Simulation summary

formula	case	method	remark	result
SiO₂(101) (α-cristobalite, 4.9 F/nm²)	etch step (*O)SiF3 + CHF3(g) → *OCHF2 + SiF4(g) (CHF3 breaking the last Si-O back bond; once the site has reacted with 2 HF), periodic slab with a lateral area of 1.63 nm²	transition-state theory on RPBE//r2SCAN+rVV10	r2SCAN+rVV10 missed its lab check on barriers	log10 of the rate of crossing the barrier in s⁻¹ (from the gas at 1 Torr, per free site, 25 °C) -54.9; log10 of the rate of crossing the barrier in s⁻¹ (from the gas at 1 Torr, per free site, 250 °C) -31.0; log10 of the rate of crossing the barrier in s⁻¹ (from the gas at 1 Torr, per free site, 600 °C) -18.1
(001)-oriented silicon with a chemisorbed hydrogen adlayer (2×1 reconstruction)	reaction SiH3CH3(g) + H* → SiH2CH3* + H2(g) (exchange with a surface group; the two bonds swap partners) at a surface Si atom, periodic cell with a 2.36 nm² cross section	transition-state theory on HSE06-D3(BJ)//r2SCAN+rVV10 with a CCSD(T) cluster correction	not checked against measurements	log10 of the rate of crossing the barrier in s⁻¹ (from the gas at 1 Torr, per free site, 400 °C) -16.1; log10 of the rate of crossing the barrier in s⁻¹ (from the gas at 1 Torr, per free site, 600 °C) -11.8; log10 of the rate of crossing the barrier in s⁻¹ (from the gas at 1 Torr, per free site, 800 °C) -9.0; log10 of the rate of crossing the barrier in s⁻¹ (from the gas at 1 Torr, per free site, 1000 °C) -7.1; log10 of the rate constant of crossing the barrier in s⁻¹ (from the adsorbed state, 400 °C) -7.8; log10 of the rate constant of crossing the barrier in s⁻¹ (from the adsorbed state, 600 °C) -3.1